Q: What does r2SCAN+rVV10 give for F4̄3m BN(100) on a R3̄m TlBiS₂(011̄2) substrate?
A: The work of interfacial separation is 1.22 J/m², the shortest interatomic distance across the interface is 1.79 angstrom and the interface dipole potential is 1.28 eV.